Compound, Symmetry, System, Theory, Result
C4H8N10O8, P-1, -, rev-vdW-DF2, calculated min. direct gap 2.693 eV
In3Al5PAs7, Pm, -, PBE0-1/3, calculated min. direct gap 3.100 eV; median energy of optical transitions 6.172 eV
Br3 Hg1, C2, -, RS-DDH, calculated min. direct gap 3.749 eV
Ag1 Sc1 Se2, P-3m1, +0.75% biaxial strain in the (10-10) plane, WC, calculated min. direct gap 1.195 eV
Nb3 O10 V1, Pm, -, DFT (LDA), calculated min. direct gap 1.909 eV
In2Al3P2Sb3, R3m, -, r²SCANh, calculated min. direct gap 0.613 eV
In1 Si1 Te3, P-31m, +1.5% shear strain between [11-20] and [1-100], HSE03, calculated min. direct gap 1.096 eV; median energy of optical transitions 3.827 eV
Br1 Cu1 I1 Tl1, P3m1, -, GW (G0W0 from HSE06), calculated min. direct gap 2.720 eV
C8H8Br4, P21/c, -, HSEsol+SOC, calculated min. direct gap 4.507 eV; hole effective mass (harmonic mean over directions) 1.581 m_e
Cs2 I5 Sc1, P4/mmm, +1.5% uniaxial strain along [001], DFT (r2SCAN), calculated min. direct gap 2.259 eV
Mg5 S4 Sn1 Te2, P3m1, -, CAM-B3LYP, calculated min. direct gap 4.495 eV
Hg4 Mg2 S1 Se5, P3m1, -, hybrid DFT (HSE06), calculated min. direct gap 0.451 eV
Ag2 Ra1 S4 Si1, I222, +1.2% shear strain between [010] and [001], DFT (r2SCAN), calculated min. direct gap 1.847 eV
Ba1 O12 Sc2 Te4, P-1, "-3.6% uniaxial strain along [100], other dimensions held", sX-LDA, calculated min. direct gap 4.557 eV; median energy of optical transitions 8.559 eV
FeC4O4, Ibam, +2% uniaxial strain along [100], mBJ, calculated min. direct gap 2.939 eV
Al2 Cd1 Te4, P-42m, on the lattice of ZnAl2Te4, SCAN0, calculated min. direct gap 3.084 eV
Cl4 Si1, I-43m, -, HSE06+D3, calculated min. direct gap 7.677 eV; elastic stiffness c11 2.41 GPa; elastic stiffness c12 3.21 GPa; elastic stiffness c44 3.23 GPa
Ba1 Br1 S1, Immm, -, DFT (r2SCAN), calculated min. direct gap 2.793 eV
C1 O2, P2_1/c, -, hybrid DFT (HSE06), calculated min. direct gap 8.562 eV; hole effective mass (harmonic mean over directions) 1.680 m_e
LuAgTeSe, P2/m, -, HSEsol, calculated min. direct gap 1.456 eV
As2 Bi1 Li12 P1, Imm2, -1.2% uniaxial strain along [010], DFT (r2SCAN), calculated min. direct gap 1.687 eV
Pb4 Sn3 Te7, R3m, -2.4% biaxial strain in the (0001) plane, hybrid DFT (HSE06), calculated min. direct gap 0.575 eV
Hf1 O5 W1, C2/m, -, HSE06@PBE, calculated min. direct gap 3.994 eV
Mo2 O8 Zr1, P-3m1, "+2% uniaxial strain along [1-100], other dimensions held", AK13, calculated min. direct gap 3.739 eV